DFT results

## BiGeSBr<sub>3</sub> (space group P3m1, No. 156)
r²SCAN+D4, averaged at 300 K results
mean hole mass: 2.29 mₑ

## Cs<sub>2</sub>Sn<sub>2</sub>O<sub>3</sub> (space group Pmmn, No. 59)
r²SCAN+rVV10, averaged at 300 K results
mean hole mass: 0.34 mₑ

## CuMg<sub>2</sub>I<sub>5</sub> (space group Cmcm, No. 63)
r²SCAN+rVV10, averaged at 300 K results
mean hole mass: 1.61 mₑ

## BaSnN<sub>2</sub> (space group R-3m, No. 166)
r²SCAN, averaged at 300 K results
mean hole mass: 0.78 mₑ

## LiSbO<sub>3</sub> (space group Pnna, No. 52)
r²SCAN, averaged at 300 K results
mean hole mass: 2.58 mₑ

## LiBiOBr<sub>2</sub> (space group P4/nmm, No. 129)
r²SCAN, averaged at 300 K results
mean hole mass: 1.94 mₑ

## InGa<sub>2</sub>Se<sub>2</sub>S (space group Cm, No. 8)
r²SCAN+rVV10, averaged at 300 K results
mean hole mass: 0.42 mₑ

## Ba<sub>2</sub>TaSbO<sub>6</sub> (space group R3, No. 146)
r²SCAN, averaged at 300 K results
mean hole mass: 0.76 mₑ

## LiSrSb (space group Pnma, No. 62)
r²SCAN, averaged at 300 K results
mean hole mass: 0.35 mₑ

## NaSrSb (space group Pnma, No. 62)
r²SCAN+rVV10, averaged at 300 K results
mean hole mass: 0.68 mₑ

## YBiOS<sub>2</sub> (space group P4/nmm, No. 129)
r²SCAN+rVV10, averaged at 300 K results
mean hole mass: 0.17 mₑ

## NbOI2 (space group C2)
r²SCAN, averaged at 300 K results
mean hole mass: 2.46 mₑ

## ScGaO<sub>3</sub> (space group P6<sub>3</sub>cm, No. 185)
r²SCAN, averaged at 300 K results
mean hole mass: 2.80 mₑ

## AgCrGeS<sub>4</sub> (space group P2/m, No. 10)
r²SCAN, averaged at 300 K results
mean hole mass: 0.46 mₑ

## Bi2CdS4 (space group C2/m)
r²SCAN+D4, averaged at 300 K results
mean hole mass: 1.04 mₑ

## BaSn<sub>2</sub>O<sub>3</sub> (space group R-3m, No. 166)
r²SCAN, averaged at 300 K results
mean hole mass: 0.18 mₑ